Computed values

compound & space group & case & method & average DOS within approximately ±0.2 eV of the Fermi level [states/eV per atom] & intraband plasma frequency ωp (isotropic average) [eV] & ab-plane unscreened plasma frequency [eV] & ωp ∥ c [eV] & directionally averaged resistivity–mean free path product [10⁻¹⁶ Ω m²] & resistivity–mean free path product in the basal plane [10⁻¹⁶ Ω m²] \\
\hline
hexagonal lutecium (Lu) & P63/mmc, No. 194 & at 6 gigapascals & PBEsol & 1.549 & 4.891 & 4.183 & 6.065 & 8.431 & 11.66 \\